Simulation summary

Ni substituting for Al at the Σ3 (112)[1-10] symmetric tilt grain boundary in NiAl with the CsCl structure (substitutional at Al, d = 1.3 Å from the GB plane, antisite coverage 1 per 0.80 nm²) was studied in r²SCAN (remark: not checked against measurements), where its ΔE_seg from a substitutional site in bulk NiAl (negative = attractive) equals -0.44 eV.